monoclinic Zn2InVO6 (#15) / DFT (r2SCAN) / electrons per atom (filled shells, Zn 3d): 9.9 / band centre from the valence band top (filled shells, Zn 3d): -4.22 eV / electrons per atom (filled shells, In 5s): 0.6 / band centre from the valence band top (filled shells, In 5s): -5.01 eV / electrons per atom (filled shells, In 5p): 0.7 / band centre from the valence band top (filled shells, In 5p): -3.82 eV